Formula  Case  Theory  Remark  Core-level Ga 2p binding-energy shift (relative to its element's mean in the defect-free film) [eV]
InGaZnO$_4$ (amorphous, low density, 5.24 g/cm³)  Ga atom (with a share of the trapped electrons; neighbours O at 1.88, 1.90 and 1.96 Å; nearest metal Zn at 2.51 Å; 1.62 Å from the defect) at an O vacancy (charge 0; the missing O was bonded to 2 In, 1 Ga and 1 Zn; nearest metals Ga at 1.6 Å, Zn at 1.7 Å, In at 2.5 Å, In at 3.2 Å and Ga at 3.8 Å)  r²SCAN ΔSCF  not checked against measurements; a learned potential made the glass  -0.68